tin at the Σ3 (111) coherent twin boundary with a [1-10] tilt axis in fcc rhodium, 1.33 solute atoms per nm² by PBEsol (remark: the same calculation in r2SCAN missed its lab check; the solute's site lies off the boundary plane) -> segregation energy at the most favorable segregation site, referenced to the lowest-energy bulk Rh site (negative means segregation is favorable) -0.04 eV
indium diffusion along the coincidence-site-lattice interface between rhodium (111) and titanium-terminated TiN(111), matched at 16:13 surface cells, rotated by 13.9°, TiN strained by -0.4% and -0.4% by RPBE (remark: the same calculation in r2SCAN missed its lab check; an idealized interface; metastable, as the host can rebuild around the defect) -> ΔE_seg (reference: most stable solute site in bulk Rh, negative = segregation favored) -0.27 eV